Simulation summary

zinc-blende CdTe (F-43m), in the unit cell of HgTe by DFT-PBEsol (remark: doubtful) => average ε_∞ 9.656, isotropically averaged refractive index n(λ → ∞) 3.107 [experimental value: unstrained CdTe (F-43m): refractive index = 2.84 (single crystal, infrared); unstrained CdTe (cubic, F-43m): electronic permittivity = 7.2]
CSi2O6 (C222), at 2 GPa by PW91 => computed lowest direct bandgap 6.233 eV
In2Ga5AlN8 (Cm), +4.5% biaxial strain in the (100) plane by HSE06@PBE => computed electronic band gap 2.03 eV
Pb2Si3CGe4 (R3m), at 1.5 GPa by DFT-PBEsol => density of states within about 0.2 eV of the Fermi energy 0.237 states/eV per atom
WSe3 (P4/ncc) by PET-OMAD-S (machine-learned potential) (remark: doubtful: it includes the strain energy of another functional's geometry) => E_f -0.02 eV per atom
ordered In0.5Ga0.5Sb (P3m1), uniaxial strain ∥ [11-20]: -2.4% by DFT (LDA) => E_strained − E_unstrained 3.926 meV atom⁻¹, applied uniaxial stress (σ > 0 for tension) -1.774 GPa
RhPt (R-3m) by LDA (VWN) => density of states within about 0.2 eV of the Fermi energy 1.677 states/eV per atom, average band velocity magnitude at E_F 4.368 10⁵ m/s
fluorite HfO2 by DFT-r2SCAN => electron effective mass m* 0.86 m₀
Cs2Ge2Cl3Br3 (Cm) by DFT-PBEsol => V/N 31.9 Å³ per atom
RuCoNiSi6 (P3m1), +3.6% shear strain between [1-100] and [11-20] by PET-OMat-S (machine-learned potential) => E_strained − E_unstrained 2.106 meV atom⁻¹, shear stress component 1.378 GPa
HfTi2VO8 (Cmmm) by DFT (LDA) (remark: doubtful: the average over energy may be far from the value at the Fermi level itself, and can even change the other way) => density of states within about 0.4 eV of the Fermi energy 0.292 states/eV per atom, spin polarisation in the vicinity of the Fermi level 74.73 %
TiWO5 (Pmn2_1), [100], [001] shear strain component = +3.6% by PET-OMat-S (machine-learned potential) => E_strained − E_unstrained 1.073 meV atom⁻¹, shear stress component 0.700 GPa